{"formula": "BaSrBeAs₂", "sg": "Cmc2₁", "xc": "r2SCAN", "average volume per atom [Å^3/atom]": 29.0}
{"formula": "Hf₃NbCN₃", "sg": "Pmmm", "xc": "MS0", "average volume per atom [Å^3/atom]": 11.4}